compound  space group  case  lab value  functional  remark  result
chromium monogermanide  P2<sub>1</sub>3, #198  (001)-plane biaxial strain: +0.5%  -  MACE-MPA-0 (machine-learned potential)  without LO-TO splitting  highest-frequency Γ mode without LO–TO splitting 251 1/cm
stannite-type CuMn<sub>2</sub>InSe<sub>4</sub>  -  -  -  r²SCAN  -  formation energy -0.76 eV atom⁻¹
AcLaTl2Se2S2  P2/m  -  -  HSE12s  -  calculated bandgap energy 2.45 eV
HgIn<sub>2</sub>Se<sub>2</sub>Te<sub>2</sub>  C2, #5  -  -  GGA-PBEsol  -  calculated bandgap energy 0.35 eV
SnGe<sub>4</sub>O<sub>9</sub>  C2, #5  -  -  AM05  -  mean electronic dielectric constant ε<sub>∞</sub> 3.912; orientationally averaged refractive index in the long-wavelength limit 1.978
KLa2NbO6  C2/m  -  -  GGA-PBEsol  -  calculated minimum direct band gap 3.793 eV
AuTlI<sub>3</sub>Br  Cc, #9  -  -  HSE  -  calculated bandgap energy 0.97 eV
AgLiCdSiS<sub>4</sub>  I-4, #82  -  -  HSE  without LO-TO splitting  highest-frequency Γ mode without LO–TO splitting 525 1/cm
Sn3SeS5  R3  -  -  r2SCAN+D3(BJ)  -  volume 23.6 Å^3/atom
Ni-Ag-Zn compound NiAgZn<sub>5</sub>  P4/mmm, #123  -  -  HSE  -  DOS within ~0.2 eV of E<sub>F</sub> 0.287 states/eV per atom
ruthenium  R-3m, #166  -  Ru (P63/mmc): electron–phonon coupling constant = 0.41 (by McMillan's formula, from Tc with mu* = 0.13); Ru (hcp, P63/mmc): resistivity = 5.73 μΩ cm (along c, 293 K); Ru (hexagonal, P63/mmc): resistivity = 7.3 μΩ cm (single crystal, in the basal plane, 298 K)  GGA-PBEsol  -  phonon-limited basal-plane resistivity at room temperature 8.594 μΩ cm; c-axis electron-phonon resistivity at room temperature 18.51 μΩ cm; total EPC strength λ 0.554; electron mean free path at room temperature 6.407 nm
Zr-Ir-Zn-In compound ZrIrZnIn  F-43m, #216  -  -  MS-B86bl  -  DOS within ~0.2 eV of E<sub>F</sub> 0.210 states/eV per atom; Fermi-surface average of v<sub>F</sub> 2.722 10⁵ m/s
Mg<sub>4</sub>SSe<sub>2</sub>Te  C2/m, #12  -  -  PET-OMAD-S (machine-learned potential)  without LO-TO splitting  highest-frequency Γ mode without LO–TO splitting 316 1/cm
oxygen  P4<sub>2</sub>/mnm, #136  at 1.5 GPa  -  HISS  -  calculated bandgap energy 4.72 eV
V-Au compound VAu  Cmmm, #65  -  -  AM05  -  calculated bandgap energy 0.00 eV
Ti8Pd  I4/mmm  -  -  EAM (force field)  doubtful: it relaxed to a cell whose proportions differ from the given one's by over 8%; without LO-TO splitting  highest-frequency Γ mode without LO–TO splitting 257 1/cm
Na<sub>2</sub>MoOBr<sub>5</sub>  I4mm, #107  -  -  MACE-MPA-0 (machine-learned potential)  not the ground state  volume 32.6 Å^3/atom
Hg<sub>4</sub>SiGe<sub>3</sub>Te<sub>4</sub>  P3m1, #156  -  -  r²SCAN  -  min. optical phonon freq. at Γ (imag. as negative) 35.84 1/cm
copper molybdenum bromide Cu<sub>2</sub>MoBr<sub>6</sub>  R-3, #148  (0001)-plane biaxial strain: -1.2%  -  r2SCAN+D3(BJ)  -  cell parameter a 6.488 angstrom; lattice constant c 18.63 angstrom; volumetric mass density 5.152 g/cm^3; mean nearest-neighbour (NN) spacing 2.358 angstrom; shortest Mo–neighbor distance in the first coordination shell 2.563 angstrom; distance from molybdenum to the furthest atom in its first coordination sphere 2.563 angstrom
LaPtIrP2  I-4m2  -  -  GGA-PBEsol  -  bulk modulus B<sub>0</sub> 125 GPa
LuRhAu2  P4/mmm  -  -  HISS  -  calculated bandgap energy 0.00 eV
barium lead sulfide BaPb<sub>2</sub>S<sub>3</sub>  P-3m1, #164  -  -  vdW-DF-cx  doubtful  direction-averaged hole mass m<sub>h</sub> (harmonic mean) 0.308 m0
Nb<sub>2</sub>Mo<sub>2</sub>VCr<sub>3</sub>C<sub>4</sub>  I4mm, #107  -  -  HSE  -  volume 11.1 Å^3/atom
tantalum selenide Ta<sub>2</sub>Se<sub>3</sub>  P2<sub>1</sub>/m, #11  (100)-plane biaxial strain: +2.4%  -  GGA-PBEsol  without LO-TO splitting  highest-frequency Γ mode without LO–TO splitting 274 1/cm